First-principles data

## xenotime TbPO₄
DFT (PBEsol) results
remark: the highest of several in any direction
LO phonon at Γ: 1158 cm⁻¹

## AlN
DFT (PBEsol) results
remark: the highest of several in any direction
LO phonon at Γ: 895 cm⁻¹
expt.: zone-centre LO phonon = 912 cm⁻¹ (hexagonal, single crystal, E1, infrared spectroscopy)

## orthorhombic Ag₂WO₄ in Pnn2
r²SCANh results
remark: the highest of several in any direction
LO phonon at Γ: 921 cm⁻¹

## MgAl₂O₄ spinel
r²SCAN0 results
remark: the highest of several
LO phonon at Γ: 884 cm⁻¹

## orthorhombic MgFe₂O₄ in Imma
HSEsol results
remark: the highest of several in any direction
LO phonon at Γ: 751 cm⁻¹

## gahnite (ZnAl₂O₄)
revPBE+D3 results
remark: the highest of several
LO phonon at Γ: 809 cm⁻¹

## alpha-KHF2 in I4/mcm
HSE06 hybrid DFT results
remark: the highest of several in any direction
LO phonon at Γ: 1711 cm⁻¹

## rhombohedral CuFeO₂
PBE+U results
remark: the highest of several in any direction
LO phonon at Γ: 633 cm⁻¹

## YbTe in Fm-3m
LAK results
remark: the same as its TO mode, since it is a metal in this method
LO phonon at Γ: 107 cm⁻¹
expt.: zone-centre LO phonon = 145 cm⁻¹ (IR)

## zircon-type ErPO₄
PBE0 results
remark: the highest of several in any direction
LO phonon at Γ: 1209 cm⁻¹

## YAG (Y₃Al₅O₁₂)
r²SCAN+rVV10 results
remark: the highest of several
LO phonon at Γ: 862 cm⁻¹

## scheelite-type BaWO4 in I41/a
HSEsol results
remark: the highest of several in any direction
LO phonon at Γ: 928 cm⁻¹

## zircon-type YVO₄
PBE+D3 results
remark: the highest of several in any direction
LO phonon at Γ: 941 cm⁻¹

## CuCrO2 in R-3m
PBE0 results
remark: the highest of several in any direction
LO phonon at Γ: 780 cm⁻¹

## Ruddlesden-Popper Sr2TiO4 in I4/mmm
DFT-LDA results
remark: the highest of several in any direction
LO phonon at Γ: 754 cm⁻¹

## monoclinic Na₂Ti₃O₇ in P2₁/m
revPBE+D3 results
remark: the highest of several in any direction
LO phonon at Γ: 941 cm⁻¹

## Cs2SO4 in Pnma
r²SCANh results
remark: the highest of several in any direction
LO phonon at Γ: 1175 cm⁻¹

## rock-salt EuS
revPBE results
remark: the same as its TO mode, since it is a metal in this method
LO phonon at Γ: 180 cm⁻¹
expt.: zone-centre LO phonon = 266.5 cm⁻¹ (cubic, IR measurement)

## wolframite-type MnWO₄
DFT-LDA results
remark: the highest of several in any direction
LO phonon at Γ: 769 cm⁻¹

## beta-K₂SO₄
DFT-LDA results
remark: the highest of several in any direction
LO phonon at Γ: 1193 cm⁻¹

## zircon-type LuVO₄
B3LYP results
remark: the highest of several in any direction
LO phonon at Γ: 970 cm⁻¹

## elpasolite Cs₂NaFeCl₆
DFT (PBE) results
remark: the highest of several
LO phonon at Γ: 263 cm⁻¹

## pyrope (Mg₃Al₂Si₃O₁₂)
r²SCAN+rVV10 results
remark: the highest of several
LO phonon at Γ: 1062 cm⁻¹

## spinel ZnCr₂S₄
RPBE results
remark: the highest of several
LO phonon at Γ: 360 cm⁻¹

## cubic Ag₂MoO₄ in Fd-3m
r²SCAN0 results
remark: the highest of several
LO phonon at Γ: 919 cm⁻¹

## alpha′-Ga₂S₃ in Cc
r²SCAN0 results
remark: the highest of several in any direction
LO phonon at Γ: 450 cm⁻¹
expt.: Ga2S3 (γ, F-43m): zone-centre LO phonon = 10.8 THz (298 K, infrared reflectivity)

## GaN
r²SCANh results
remark: the highest of several in any direction
LO phonon at Γ: 756 cm⁻¹
expt.: zone-centre LO phonon = 743 cm⁻¹ (wurtzite, E1)

## TiN
MS2 results
remark: the same as its TO mode, since it is a metal in this method
LO phonon at Γ: 546 cm⁻¹

## tetragonal BiOI
PBE0 results
remark: the highest of several in any direction
LO phonon at Γ: 511 cm⁻¹

## cubic EuF₂
DFT (PBEsol) results
remark: the same as its TO mode, since it is a metal in this method
LO phonon at Γ: 175 cm⁻¹
expt.: zone-centre LO phonon = 347 cm⁻¹ (fluorite, 298 K)

## xenotime HoPO₄
PBE0 results
remark: the highest of several in any direction
LO phonon at Γ: 1206 cm⁻¹

## pyrochlore Nd₂Zr₂O₇
HSE06+D3 results
remark: the highest of several
LO phonon at Γ: 693 cm⁻¹